Calculated properties

crystal, case, method, remark, thermochemical threshold Eth(0 K) [eV]
the gas-phase ion-pair formation e⁻ + Mg(OH)(hfac) → Mg(OH)⁺ + hfac⁻ + e⁻, hfac: hexafluoroacetylacetonato, r2SCAN-D4//ωB97X-D3(BJ), not checked against measurements, 8.73
gas-phase ion-pair formation e⁻ + SiH2(NMe2)2 → SiH2(NMe2)⁻ + NMe2⁺ (rearranged) + e⁻, -, B2GP-PLYP-D3(BJ)//ωB97X-D3(BJ), not checked against measurements, 8.69
gas-phase dissociative electron attachment e⁻ + YCp2Br → YCp2 + Br⁻, -, ωB97M-V//ωB97X-D3(BJ), not checked against measurements, 1.69
gas-phase ion-pair formation e⁻ + AlMe2(OPh) → AlMe2⁺ + OPh⁻ + e⁻, -, CCSD(T)//ωB97X-D3(BJ), not checked against measurements, 8.37